Simulation summary

Crystal	Space group	Theory	Result
Pd2Au2In3	Cmmm	r2SCAN	DOS at the Fermi level 0.32 per eV per atom
Ag4Au4Ge	I4/mmm	r2SCAN	principal EFG component Vzz at the Ag site 1.91 ×10²¹ V/m²; EFG asymmetry (Ag) 0.98; principal EFG component Vzz at the Ge site -1.91 ×10²¹ V/m²; EFG asymmetry (Ge) 0.00; Ge NQCC (absolute value) 9.04 MHz; highest ν_NQR(Ge) 1.51 MHz
V8Cr	I4/mmm	r2SCAN	net magnetic moment μ 0.00 μB per atom
BaCa2SbAs	P4mm	r2SCAN+rVV10	modulus of rigidity 9.5 GPa; modulus of elasticity 25.6 GPa; Poisson's ratio σ 0.35; volumetric mass density 3.49 g/cm³; modulus of hydrostatic compression 27.3 GPa; AU 2.8
stannite Cu2HgSnS4	-	r2SCAN	interband contribution to ε2 at 3 eV 3.5; interband contribution to ε2 at 5 eV 6.8
InGa2NpCl6	R3	r2SCAN+rVV10	m*h,∥c 11 m₀
CuMg14AlO16	P4/mmm	r2SCAN	single-crystal elastic constant C11 287 GPa; single-crystal elastic constant C12 101 GPa; single-crystal elastic constant C13 106 GPa; single-crystal elastic constant C33 304 GPa; single-crystal elastic constant C44 145 GPa; single-crystal elastic constant C66 138 GPa
C22H25NO5S	P1	r2SCAN+rVV10	2p orbital population per C atom (occupied states) 2.7; occupied C 2p band centre relative to the VBM -4.64 eV; 1s orbital population per H atom (occupied states) 0.7; occupied H 1s band centre relative to the VBM -5.12 eV; 2p orbital population per O atom (occupied states) 4.5; occupied O 2p band centre relative to the VBM -3.70 eV
Ti6PtBi2	P-62m	r2SCAN	logarithmic derivative of the magnetic moment with respect to volume 7.18; modulus of hydrostatic compression 102 GPa
Zr(SeO3)2	P21/c	r2SCAN	single-crystal elastic constant C46 30.2 GPa
Li2Sr3In	P-3m1	r2SCAN	real permittivity ε′ at 633 nm -1.4; absorptive part ε2 of the complex permittivity for 633 nm light 8.2
Ag2HgO2	P43212	HSE06	calculated Eg 1.39 eV
Sr2LaUO6	P21/c	HSE06	calculated smallest valence-to-conduction band separation at the same k-point 3.90 eV
PtRhTe3	R-3m	r2SCAN+rVV10	free-carrier plasma frequency 4.56 eV; Fermi velocity vF (rms) 6.07 ×10⁵ m/s; ρλ 15.3 ×10⁻¹⁶ Ω m²; smallest intraband plasma frequency 3.17 eV; ωp,max 5.12 eV; ρλ product along the best axis 12.2 ×10⁻¹⁶ Ω m²
YRh2Ga	Fm-3m	r2SCAN	interband contribution to ε2 at 3 eV 13; interband contribution to ε2 at 5 eV 8.4
KTlAgF6	C2	r2SCAN	distance between the nearest thallium and fluorine atoms 2.11 Å; distance between the nearest silver and fluorine atoms 2.12 Å; distance between the nearest potassium and fluorine atoms 2.63 Å
C16H11FO4	P-1	r2SCAN with spin–orbit coupling	r2SCAN band gap with spin-orbit coupling 2.07 eV
Ca2HfSe4	Pbam	r2SCAN+rVV10 shifted to the HSE06 gap	calculated absorption onset energy minus bandgap 0.43 eV; direct absorption edge (α = 10 μm⁻¹) 3.22 eV; optical absorption coefficient for vertical transitions at a wavelength of 589 nm 0.24 per μm; ideal PCE at 0.5 μm absorber thickness (direct transitions only) 15.3 %
Y2Rh5SnB2	P4/mbm	r2SCAN	interband contribution to ε2 at 3 eV 12; interband contribution to ε2 at 5 eV 11
TlBi3O4I2	Amm2	r2SCAN	r2SCAN gap without SOC 1.95 eV
Pb3SI3Br	P21/m	r2SCAN shifted to the HSE06 gap with spin–orbit coupling	refractive index at 15° from [001] at a wavelength of 589 nm 2.93; index of refraction at 24° to the a-axis for a wavelength of 589 nm 3.09; index of refraction for b-polarized light (589 nm) 3.13
NaTlPb2I6	R3	r2SCAN+rVV10	V/N 42.7 Å^3/atom
La2ScInO	P4/mmm	r2SCAN	5d orbital population per La atom (occupied states) 2.2; La 5d-band center vs. EF (occupied states) -1.79 eV; 4f orbital population per La atom (occupied states) 0.1; La 4f-band center vs. EF (occupied states) -1.87 eV; 3d orbital population per Sc atom (occupied states) 1.5; Sc 3d-band center vs. EF (occupied states) -1.69 eV
Li2NpSnCl8	P-1	r2SCAN+U	V/N 28.2 Å^3/atom
C4H4N4O	P21/c	r2SCAN+rVV10	distance between the nearest carbon and hydrogen atoms 1.09 Å; distance between the nearest carbon and nitrogen atoms 1.15 Å; distance between the nearest oxygen and nitrogen atoms 1.23 Å; nearest-neighbour spacing d(N–N) 1.32 Å
tetradymite (Bi2Te2S)	R-3m	r2SCAN+rVV10	splitting of the top two valence bands 0.71 eV
V4Fe5Zn	P4/mmm	r2SCAN	free-carrier plasma frequency 2.81 eV; Fermi velocity vF (rms) 2.05 ×10⁵ m/s; ρλ 15.5 ×10⁻¹⁶ Ω m²; smallest intraband plasma frequency 1.16 eV; ωp,max 3.34 eV; ρλ product along the best axis 11.1 ×10⁻¹⁶ Ω m²
La2Fe	C2/m	r2SCAN	DOS at the Fermi level 0.95 per eV per atom
C18H10Cl8CuF4N2S2	P-1	HSE06	calculated Eg 3.24 eV
LiAg2CuBr4	Pmn21	r2SCAN+rVV10	E_f -0.68 eV per atom
WRh4Ir2Pt2	C2/m	r2SCAN	B0 298 GPa
InAsS4	I-4	HSE06	calculated smallest valence-to-conduction band separation at the same k-point 3.31 eV; bandgap calculated with spin–orbit coupling (SOC) 2.93 eV